Calculated properties

PET-OMat-S (machine-learned potential) predicts that Zn on the Rh site in MnFeRh4Al2 [P4/mmm] (1 in 16) has a substitution energy E_sub of 1.14 eV.

r²SCAN gives Bi on the Se site (4-fold site) in CsYZnSe3 [Cmcm] (1 in 18) (remark: doubtful) a substitution energy E_sub of 3.49 eV.